Computed values

We ran PBEsol on rescaled r²SCAN geometries on a free-standing 0.68 nm thick (11-20) film of Ru (P63/mmc) (slab of 5 atomic layers, ordered H adlayer (5 atoms/nm²) on the top surface) (remark: this method missed its lab check on elements' work functions) and found that its work function (mean of the top and bottom faces) is 4.76 eV.
When the reaction O-SiH3* + O → O-SiH2* + OH (hydrogen abstraction by a radical; following O-H* + SiH3(NiPr2) → O-SiH3* + HNiPr2; the grafted Si is bonded to one O of the surface) on (101) face of α-cristobalite (SiO2) bearing 4.9 single silanols (≡Si–OH) per square nanometre (in-plane supercell area of 1.63 nm²) is calculated with r²SCAN+rVV10, the zero-point correction to the reaction energy (from the separated reactants to the separated products) is -0.04 eV.
When Sn-site Tc (Tc_Sn) in tetragonal rutile SnO2 (charge +2, spin 1/2, about D2h symmetry, nucleus: O with 3 Sn at 2.05 to 2.07 Å, 3.62 Å from the atom with the most spin, mean of 4 alike) is calculated with PBEsol on HSE06 geometries, the isotropic ¹⁷O hyperfine coupling a is -1.03 MHz, the axial ¹⁷O hyperfine coupling b (A∥ = a + 2b) is -0.52 MHz, the quadrupole coupling eQVzz/h of ¹⁷O is 6.61 MHz and the net spin on the atom (in its Voronoi cell) is 0.002 electrons.
When Be on Al's site next to Ti on Al's site in wurtzite AlN (P63mc) (charge -1, spin 1/2, about Cs symmetry, nucleus: N with 1 Be at 1.83 Å, 2 Al at 1.85 Å and 1 Ti at 1.91 Å, 1.91 Å from the atom with the most spin) is calculated with DFT-HSE06, the principal ¹⁴N hyperfine value (smallest in size) is -2.82 MHz, the principal ¹⁴N hyperfine value (middle in size) is -3.31 MHz, the principal ¹⁴N hyperfine value (largest in size) is -3.68 MHz and the core-polarization part of the isotropic ¹⁴N hyperfine coupling is 1.33 MHz.
When an O atom (of a hydroxyl; neighbours Zn at 2.11 Å (which has 4 O), In at 2.28 Å (6 O), In at 2.37 Å (6 O); H at 0.975 Å; 0.97 Å from the defect) at interstitial H (charge +1; as a hydroxyl; nearest metals Zn at 2.5 Å, Zn at 2.5 Å, In at 2.8 Å, In at 2.8 Å and Ga at 2.9 Å) in low-density non-crystalline InGaZnO4 (mass density 5.24 g/cm³) (broadening = 1 eV, energy calibrated to expt. ZnO peak) is calculated with LAK with a full core hole on r²SCAN geometries (remark: such values missed their lab check; a learned potential made the glass; includes a lasting rearrangement of the glass), the onset of the O K-edge absorption (where the cross-section reaches 0.25 Mb) is 533.42 eV, the centroid of the O K-edge absorption (over 528 to 548 eV) is 538.89 eV, the peak energy of the O K-edge absorption (1st of 2 peaks) is 536.6 eV and the peak energy of the O K-edge absorption (2nd of 2 peaks) is 539.1 eV.
We ran r²SCAN with HSE06 band edges on an interstitial Pd atom (Pd_i) in ordered Hf0.5Zr0.5O2 (P21) (atomically ordered alloy, growth limit most favourable to defect formation, palladium chemical potential of 0 eV measured from the element) (remark: a lower state may be missing; not checked against measurements) and found that its formation energy with Fermi level at valence band top (charge -3) is 19.02 eV, its formation energy with Fermi level at valence band top (charge -4) is 24.16 eV and its formation energy with Fermi level in mid gap is 5.28 eV.
When Si-site Ge (Ge_Si) in ZrSi2 (zirconium silicide) (Cmcm) (most stable of the symmetry-inequivalent sites) is calculated with DFT-r2SCAN (remark: not checked against measurements), the solution energy (against bulk Ge and bulk Si) is 0.07 eV.
We ran rev-vdW-DF2 on Rh(hfac)(CO)2 adsorbed on Rh(211) precovered with 4.5 Si per nm² (1.78 nm² cell, hfac: hexafluoroacetylacetonate) and found that its longest Rh-C bond length within the adsorbate is 1.94 Å, its longest C-O bond length within the adsorbate is 1.44 Å, its Rh-O bond length within the adsorbate is 2.27 Å, its longest C-C bond length within the adsorbate is 1.54 Å and its longest C-F bond length within the adsorbate is 1.36 Å.
When the Zn–Ca complex (Zn_Al–Ca_Al) in sapphire (Al2O3) (charge -1, spin 1/2, about C1 symmetry, nucleus: Ca with 6 O at 2.08 to 2.34 Å, part of the defect, 4.11 Å from the atom with the most spin) is calculated with r²SCAN on HSE06 geometries (remark: the isotropic part lacks core polarization), the isotropic ⁴³Ca hyperfine coupling a is -9.39 MHz and the axial ⁴³Ca hyperfine coupling b (A∥ = a + 2b) is -3.39 MHz.
We ran r²SCAN + T-matrix and Boltzmann transport on C-site La (La_C) in 4H-SiC (4H polytype, C site of h type, +2 charge state, 1 unpaired electron, La moved off the substitutional position, 1×10^20 cm⁻³ defects, no phonon–carrier scattering) (remark: this method missed its lab check on dopants that give free carriers; leaves out scattering by the defect's spin or reorientation) and found that its mean phonon-defect scattering rate from the mass change alone (2 THz) is 2.0 ns⁻¹, its mean phonon-defect scattering rate from the mass change alone (3 THz) is 18 ns⁻¹, its mean phonon-defect scattering rate from the mass change alone (4 THz) is 170 ns⁻¹, its mean phonon-defect scattering rate from the mass change alone (6 THz) is 230 ns⁻¹, its mean phonon-defect scattering rate from the mass change alone (8 THz) is 72 ns⁻¹ and its mean phonon-defect scattering rate from the mass change alone (12 THz) is 77 ns⁻¹.
When the transition state in the aqueous cleavage of the Ge-H bond of Ge(GeH3)3-H (a cluster model of germanium) by HF with H3O⁺ (3 further explicit waters, etchant at 1 mol/L, its parts already together, direct path with no adduct; at this point: Ge-F forms, Ge-H breaks and 3 H transfers) is calculated with B3LYP-D4/C-PCM, the Ge-H distance (bond to the leaving group) is 1.806 Å, the magnitude of the imaginary frequency is 432 cm-1, the Ge-F distance (forming bond) is 2.411 Å and the angle between the forming bond and the bond to the leaving group is 173 degrees.
We ran rev-vdW-DF2 on the reaction 1/2 [CoCl2]2(g) + 5 SiH3Cl(g) → CoSi2(s) + 1/2 SiCl4(g) + 5/2 SiCl2(g) + 15/2 H2(g) (remark: this method missed its lab check, putting depositions too far uphill) and found that its electronic reaction energy is -0.81 eV, its reaction free energy with each gas at 1 bar (200 °C) is -3.62 eV, its reaction free energy with each gas at 1 bar (300 °C) is -4.14 eV and its reaction free energy with each gas at 1 bar (400 °C) is -4.66 eV.